DFT results

[DD-r2SCANH+SOC] rhombohedral SnZn2SiO6 in #146: calculated band gap = 5.57 eV